Computed values

formula & symmetry & case & theory & remark & result \\
\hline
a-SiO$_{2}$ with an OH site density of 4.1 sites/nm² & - & MoOF4 adsorbed on a full inhibitor layer of bis(dimethylamino)dimethylsilane (bound by SiMe2(NMe2)2 + H* → SiC4H12N* + C2H7N; 2.1 per nm²), lateral cell area: 1.45 nm² & r2SCAN+rVV10 & not checked against measurements; one patch of a glass that a learned potential made; the slab has a lower form & molecular adsorption energy (negative if bound) -1.11 eV \\
amorphous InGaZnO4 of low density (5.53 g/cm³) & - & Ga atom (bonded to 4 O; 3.88 Å from the defect) at an O vacancy holding one H (charge +1; as H on metal; the missing O was bonded to 2 In and 1 Ga; nearest metals Ga at 2.0 Å, In at 2.1 Å, In at 2.7 Å, Ga at 3.0 Å and Zn at 3.3 Å) & HSE06 on r2SCAN geometries & such values missed their lab check; a learned potential made the glass & ⁷¹Ga QCC (C_Q) -7.0 MHz \\
reaction [Al(H$_{2}$O)$_{6}$]³⁺ + C$_{2}$F$_{3}$O$_{2}$⁻ ⇌ [Al(C$_{2}$F$_{3}$O$_{2}$)(H$_{2}$O)$_{5}$]²⁺ + H$_{2}$O in aqueous solution & - & ligand, in any protonation state: trifluoroacetate & ωB97M-V/SMD//B3LYP-D4 with 12 explicit outer waters plus a DLPNO-CCSD(T) correction found without them & the same calculation in ωB97M-V/SMD missed its lab check; the method's mean absolute error on like measurements is 2.3 log units & lg K for complex formation at 25 °C 2.3 \\
HfZrO4 & P21 & Ti on Hf's site, an ordered alloy, in the growth that favours it most, with chemical potentials relative to the elements of -7.8 eV for Ti and -9.21 eV for Hf & r2SCAN with HSE06 band edges & not checked against measurements & E$_{form}$ at the VBM (q = +2) -1.15 eV; E$_{form}$ at the VBM (q = 0) 0.49 eV; E$_{form}$ at the VBM (q = -1) 4.48 eV; E$_{form}$ at the VBM (q = -2) 9.37 eV; E$_{form}$ (E$_{F}$ at midgap) 0.49 eV \\
CH$_{3}$Cl adsorbed on the (111) facet of NiSi$_{2}$ with Si as the terminating layer & - & - & r2SCAN+rVV10//rev-vdW-DF2 & the same calculation in rev-vdW-DF2 missed its lab check on binding energies & harmonic Gibbs free energy of adsorption at 10 Pa and 200 °C 0.74 eV; harmonic Gibbs free energy of adsorption at 10 Pa and 300 °C 0.94 eV; harmonic Gibbs free energy of adsorption at 10 Pa and 400 °C 1.13 eV \\
undercoordinated C atom substituting for Si in the topmost layer and bonded only to three C near the boundary between SiO$_{2}$ and the polar faces of 4H-SiC (model 4) & - & 0.9 Å into the 4H-SiC from interface 1, the Si face, (0001), of 4H-SiC against SiO2, total charge 0, reaction: C-H → bare C + H on a nearby anion & DFT (r2SCAN) & one path at one site in one model; the same calculation in HSE06 missed its lab check & forward activation energy 4.04 eV \\
AlN & - & ($\mathrm{Si_{Al}}$ + $\mathrm{Si_{Al}}$) complex, lowest-energy configuration for each charge state & DFT (r2SCAN) & not checked against measurements & lowest eigenvalue of the elastic dipole tensor in charge state 0 (positive for lattice expansion) -4.6 eV; intermediate eigenvalue of the elastic dipole tensor in charge state 0 (positive for lattice expansion) -0.5 eV; maximum eigenvalue of the elastic dipole tensor P$_{ij}$ for q = 0 (positive = expansive) 7.9 eV \\
reaction of H$_{2}$O$_{2}$ with GeH$_{2}$(SiH$_{3}$)–OH (model compound for SiGe) in water that cleaves the Ge–O linkage but not the reagent's O–O bond & - & explicit solvation by 3 further H2O, 1 mol dm⁻³ etchant, by an associative mechanism & PBE0-D3(BJ)/SMD//B3LYP-D4 & this method missed its lab check & free energy of the pre-reaction complex with respect to the isolated reactants at 25 °C 16.0 kJ/mol; free energy of TS1 with respect to the isolated reactants at 25 °C (Ge–O formation with 2 H transfers) 82.8 kJ/mol; free energy ΔG of the reaction intermediate referenced to infinitely separated reactants (adduct, 25 °C) 82.8 kJ/mol; ΔG‡ of TS2 (Ge–O scission with 2 H transfers, 25 °C) measured from the separated reactants 85.0 kJ/mol; ΔG$_{PC}$ relative to isolated reactants (T = 25 °C) 17.3 kJ/mol \\
monoclinic HfO$_{2}$(-111) bearing 2.3 terminal and 2.3 bridging OH groups per nm², after uptake of 6.1 HF per nm² & - & lateral cell area of 1.31 nm² & r2SCAN+rVV10 & a rebuilt layer, which a real surface needn't reach; from a provisional projection & initial-state average ICOHP of the back bonds to O left unbroken, for surface Hf that gains 1 added F neighbours -4.40 eV; final-state average ICOHP of the unbroken back bonds to O of surface Hf atoms having 1 added F neighbors -4.52 eV \\
reaction Ru(cymene)(chd)* + O* → Ru(chd)* + cyclo[C(CH(CH3)2)CH(O)CHC(CH3)CHCH]* on Ru(0001) & - & chd: 1,3-cyclohexadiene, cymene: p-cymene & harmonic transition-state theory on rev-vdW-DF2 & this method missed its lab check on barriers; only an estimate, as no saddle converged & base-10 logarithm of the per-site forward rate constant in s⁻¹ at 200 °C and unit coverages -4.4; base-10 logarithm of the per-site forward rate constant in s⁻¹ at 300 °C and unit coverages -1.5; base-10 logarithm of the per-site forward rate constant in s⁻¹ at 400 °C and unit coverages 0.6; log10 of the reverse reaction rate per site in s⁻¹ at unit coverages and 300 °C -11.3 \\
hydroxylated alpha-Al$_{2}$O$_{3}$ (0001) carrying 15.3 × 10¹⁴ bridging OH/cm² & - & band of the bend of OH bonded to two Al (the highest in wavenumber of 4 such; one mode per cell) at the reacting site before the step O-H* + SiMe3Cl → O-SiMe3* + HCl, lateral cell size 1.4 nm² & rev-vdW-DF2 & such values missed their lab check in r2SCAN+rVV10 & harm. freq. 960 cm-1 \\
monoclinic (P21/c) HfO2 with La on 12.5% of the cation sites and Nb on 12.5% of the cation sites & - & stress-free, one quasi-random Hf24La4Nb4O64 cell & hybrid DFT (HSE06) & not checked against measurements & one third of the trace of the optical dielectric tensor 4.40 \\
cubic Si & Fd-3m, cubic & Ge substituting for Si at an intrinsic stacking fault (ISF) on (111), 0 charge state, referenced to the corresponding site in the bulk & r2SCAN (VASP) & not checked against measurements & E$_{seg}$ (hexagonal stacking, 0.4 Å from the fault midplane) -0.010 eV; E$_{seg}$ (hexagonal stacking, 2.8 Å from the fault midplane) -0.012 eV; E$_{site}$ at d = 3.6 Å from the fault center (cubic layer) 0.003 eV; E$_{site}$ at d = 5.9 Å from the fault center (cubic layer) 0.002 eV; E$_{site}$ at d = 9.8 Å from the fault center (cubic layer) 0.000 eV \\
pair of neutral V and Cd atoms in vacuum & - & lowest electronic state found, relative to the separated-atom limit & scalar-relativistic ωB97M-V & not checked against measurements & E$_{int}$ at R = 2 Å 2.977 eV; E$_{int}$ at R = 2.2 Å 1.164 eV; E$_{int}$ at R = 2.4 Å 0.324 eV; E$_{int}$ at R = 2.6 Å -0.026 eV \\
NiAl(110) (CsCl prototype) with randomly placed, subsequently annealed O atoms at an areal density of 4.3 per nm² & - & mean over 2 configurations, 93 Å² surface unit cell & DFT (r2SCAN) & not checked against measurements & share of surface-reflected electrons that conserve k∥ 0.36; R$_{inter}$ (fraction of electrons reflected into another band) 0.11 \\
polar dissociation of [NbCl$_{5}$]2(g) into NbCl$_{5}$⁺ and NbCl$_{5}$⁻ by electron impact & - & - & PBE0-D3(BJ)//ωB97X-D3(BJ) & not checked against measurements & thermodynamic threshold (T = 0 K) 7.46 eV \\
bare TiN(100) & - & O atom (bonded to H and C, and to Ti of the surface; donating an H bond to N) of intact adsorbed EtOH, coverage 0.86 per nm² & RPBE ΔSCF on r2SCAN+rVV10 geometries & its lab check passed, but had no case like this; the hole is probably overscreened in this small cell & binding energy E$_{b}$ of the oxygen 1s level with respect to the Fermi energy after calibration to one experimental line 534.12 eV \\
an isolated pair of neutral Ag and I atoms & - & lowest electronic state found, spin-unrestricted & scalar-relativistic Hartree-Fock & unlike r2SCAN's & N$_{α}$ − N$_{β}$ at R = 0.4 Å 2; N$_{α}$ − N$_{β}$ at R = 0.6 Å 4; N$_{α}$ − N$_{β}$ at R = 0.7 Å 2; N$_{α}$ − N$_{β}$ at R = 0.9 Å 2 \\
NaMo6Se8 & R-3 & r2SCAN structure & hybrid DFT (HSE06) & - & average Fermi velocity 2.23 ×10⁵ m/s \\
B diffusion in fcc Rh (bulk) & - & - & RPBE & the same calculation in r2SCAN missed its lab check & migration barrier of the interstitial B 2.04 eV \\
bond scission in adsorbed Si$_{2}$H$_{6}$ to give 2 SiH$_{3}$* on the Ni/Si-terminated surface of NiSi(111) & - & - & rev-vdW-DF2 & - & transition-state Si–Si bond length for the bond being broken 2.72 Å; magnitude of the imaginary vibrational wavenumber at the saddle point, slab kept rigid 170 cm-1; net charge on the adsorbate at the saddle point (Bader partitioning) 0.01 e; ΔE$_{ZPE}$‡ for the forward reaction -0.06 eV \\
hexagonal NbN & P-6m2, hexagonal & Ru in solid solution, rich limits from the elemental reference phases or the onset of spontaneous vacancy formation, neglecting secondary compound phases & optB86b-vdW on r2SCAN geometries & the same calculation in r2SCAN missed its lab check; may not be converged with the cell's size; this route is in doubt & Nb-rich equilibrium activation enthalpy of diffusion via V_N, with its most stable site as the zero of energy 6.92 eV; equilibrium activation energy Q for diffusion via N vacancies in the N-rich limit, measured from its lowest-energy site 14.93 eV \\
clean Si0.75Ge0.25(001)-2×1 & - & band of the Si-Ge stretch of GeH3 bonded to Si (mixed with the motion of the slab's own bonds; one mode per cell) at the reacting site after the step GeH4(g) → GeH3* + H* (at the two atoms of one dimer (bare Si and bare Si)), lateral cell size 2.4 nm² & rev-vdW-DF2 & the product may have lower forms & average bond length for the stretching mode 2.388 Å \\
zinc-blende BP & F-43m & interstitial Ni & hybrid DFT (HSE06) & a lower state may be missing; less sure for a partly filled d or f shell; this method missed its lab check & (+1/0) level relative to the valence band maximum 0.24 eV; (+1/0) level's depth below the conduction band minimum 1.72 eV \\
non-crystalline In–Ga–Zn oxide with [In]:[Ga]:[Zn] = 3:1:2 & - & O atom (bonded to 3 In and 1 Ga; to 2 In and 1 Ga without the defect; 3.07 Å from the defect) at interstitial H (charge +1; as a hydroxyl; nearest metals In at 2.6 Å, In at 2.6 Å, In at 2.7 Å, In at 3.1 Å and In at 3.3 Å) & DFT (r2SCAN) & such values missed their lab check; a learned potential made the glass & ¹⁷O NMR quadrupolar coupling parameter C_Q 4.59 MHz; η$_{Q}$ 0.58 \\
Ir(MeCp)(cod)–purge–O$_{2}$–purge–NH$_{3}$–purge cycle for thermal ALD of Ir on Ir(111) & - & doses: 10 Pa for 2 s then 100 Pa for 10 s then 100 Pa for 10 s, with 5 s purges, cod: 1,5-cyclooctadiene & a mean-field microkinetic model on r2SCAN+rVV10//rev-vdW-DF2 (worse than guessing on published processes) & this model missed its lab check; the model has no sink for the precursor's carbon, so any that stays limits growth; self-limited growth, with solid C favoured & net Ir growth per cycle at 300 °C 0.16 atoms/nm² \\
amorphous Si3N4 with 4.3 NH2 and 4.3 NH per nm² & - & reaction Ru(tmm)(CO)3 → Ru(tmm)(CO)2* + CO (Ru(tmm)(CO)3 = tricarbonyl(trimethylenemethane)ruthenium) at a full inhibitor layer of acetylacetone (enol) (bound by Hacac + NH2* → C5H7O2* + NH3; 3.4 per nm²), less one molecule per cell,, 1.16 nm² cell, gas at 10 Pa & transition-state theory on rev-vdW-DF2//r2SCAN+rVV10 & not checked against measurements; from a constrained structure, not a true saddle; its edge-sharing tetrahedra may be unusually reactive; one patch of a glass that a learned potential made; the slab has a lower form; with estimated vibrations & log10(k/s⁻¹) from the adsorbed state at 250 °C -4.8 \\
acid hydrolysis of the Si–O bond in the SiO$_{2}$ cluster model Si(OH)$_{3}$-OSiH$_{3}$ by aqueous H$_{3}$O⁺ & - & 1 further explicit water, etchant at 1 mol/L, associative path & r2SCAN-D4/SMD//B3LYP-D4 & this method missed its lab check; in ωB97M-V/SMD it lies below a neighboring minimum, so is no barrier from that side; with so few waters the separated reactants lie too high, so the etchant seems too reactive & Gibbs energy of activation for TS1 measured from the separated reactants (Si-O formation and H transfer, 25 °C) 72.9 kJ/mol; Gibbs free energy of TS2 (Si–O bond cleavage with H transfer) relative to the separated reactants at 25 °C 79.0 kJ/mol \\
bare Mo(110) & - & surface Mo atom (bonded to 10 Mo, and to 2 C and Ru of the adsorbate; 0.1 Å above the adsorbate-free surface's top heavy atom; one of 2 alike) beside intact adsorbed Ru(EtCp)2, coverage 0.89 per nm² & PBEsol ΔSCF on r2SCAN+rVV10 geometries & its lab check passed, but had no case like this; partly dissociated, with a bond stretched by over 18% & binding energy E$_{b}$ of the molybdenum 3d5/2 level with respect to the Fermi energy after calibration to one experimental line 227.86 eV; binding energy offset of the molybdenum 3d5/2 photoemission peak from the substrate's own peak -0.04 eV \\
surface reaction cyclo[CH$_{2}$CH$_{2}$CHCHCH$_{2}$CHCHCH]* → cyclo[CH$_{2}$CHCHCHCH$_{2}$CHCHCH]* + H* on a θ-CuAl$_{2}$(001) surface terminated by Al & - & - & harmonic transition-state theory on RPBE//rev-vdW-DF2 & - & log10 of the forward rate constant in s⁻¹ at 200 °C 1.4; log10 of the forward rate constant in s⁻¹ at 300 °C 3.4; log10 of the forward rate constant in s⁻¹ at 400 °C 4.9; log10 of the reverse reaction rate per site in s⁻¹ at unit coverages and 300 °C 3.5 \\
bond cleavage in CH$_{2}$NH$_{2}$* yielding CH$_{2}$* and NH$_{2}$* on a hexagonal MoSi$_{2}$(10-11) surface terminated by Si atoms & - & - & harmonic transition-state theory on r2SCAN+rVV10//rev-vdW-DF2 & the same calculation in rev-vdW-DF2 missed its lab check on barriers & log10 of the reverse reaction rate per site in s⁻¹ at unit coverages and 300 °C -8.4 \\
the gas-phase dissociation BFBr⁺ → BF + Br⁺ & - & - & ωB97M-V//ωB97X-D3(BJ) & not checked against measurements & fragmentation energy at 0 K 6.03 eV \\